| formula | theory | remark | solute segregation energy from the preferred site in bulk ruthenium (negative for binding) [eV] |
|---|---|---|---|
| Cu grain-boundary diffusion in the (11-23)[1-100] symmetric tilt GB of HCP Ru | RPBE | the same calculation in r2SCAN missed its lab check | -0.67 |